Simulation summary

| formula | system | method | remark | result |
|---|---|---|---|---|
| HfO2:(La,Ta) in the polar Pca2₁ phase, on 6.25% and 6.25% of cation sites respectively | ε_biax = +2%, (001) film, one Hf28La2Ta2O64 SQS, monodomain, axes: 1 long, 3 along P (P = 0 in fluorite) | r2SCAN+rVV10 | not checked against measurements | e33 -2.34 C/m2; e31 -3.65 C/m2; e32 -2.07 C/m2; e15 -0.66 C/m2; e24 0.36 C/m2 |
| polar orthorhombic Hf0.5Zr0.5O2 (space group Pca2_1) with 6.25% of the cations replaced by La and 3.12% of the anions replaced by F | zero stress, single Hf15Zr15La2O62F2 SQS, single domain, axis 1 ∥ long axis, axis 3 ∥ P (fluorite reference) | r2SCAN+rVV10 | not checked against measurements | e33 -1.55 C/m2; e31 -1.69 C/m2; e32 -1.49 C/m2; e15 -0.25 C/m2; e24 0.72 C/m2 |
| wurtzite Al0.75Sc0.25N with Mg on 4.17% of the cation sites and Si on 4.17% of the cation sites | stress-free, one quasi-random Al32Sc12Si2Mg2N48 cell, single domain | DFT-PBEsol | not checked against measurements | e33 2.37 C/m2; e31 -0.74 C/m2; e15 -0.29 C/m2; piezoelectric modulus e31,f of a laterally clamped film -2.10 C/m2 |
| orthorhombic HfO2 (Pca21, No. 29) with 6.25% of its cations replaced by Sr, one (001) cation plane being filled before the adjacent one is started, and 3.12% of its O sites left vacant to balance the charge | zero external stress, Hf30Sr2O62 periodic cell, one domain, index 1 for the long axis and 3 for the polar axis, pointing along P relative to fluorite | DFT-r2SCAN | not checked against measurements | e33 -1.10 C/m2; e31 -1.43 C/m2; e32 -1.95 C/m2; e15 -0.24 C/m2; e24 0.50 C/m2 |